Calculated properties

formula & space group & system & functional & result \\
\hline
copper zinc silicon sulfide (Cu$_2$ZnSiS$_4$) & Pc & - & r2SCAN, averaged at 300 K, over all directions & mean hole mass 1.55 mₑ \\
AlGeO$_3$ & P-31m & - & G0W0 from r2SCAN, before the exciton & computed band gap by G0W0, before the exciton 6.24 eV \\
La2Rh2In & P4/mbm & - & r2SCAN+rVV10 & formation energy -0.77 eV/atom \\
monoclinic Li2SnO3 & C2/c & - & HSE06 & net magnetic moment 0.00 μB/atom \\
(114)-oriented Mg$_5$SeS$_4$ surface & I4/mmm & - & r²SCAN & surface energy 0.61 J/m2 \\
RbCrF$_4$ (rubidium chromium fluoride) & C2/c & - & r2SCAN+U & formation energy -3.11 eV/atom \\
Li$_{16}$Fe$_8$CrB$_7$O$_{32}$ & C2 & - & HSE06 & formation energy -2.14 eV/atom \\
intermetallic Mn$_7$Os$_3$ & P2$_1$ & double counting: fixed, kelvin: 600 & r2SCAN+DMFT at 600 K with a fixed double counting, paramagnetic & paramagnet's gap by DMFT 0.0 eV; paramagnet's largest lasting local moment along one axis by DMFT 3.28 μB; largest instantaneous local moment along one axis by DMFT 3.53 μB \\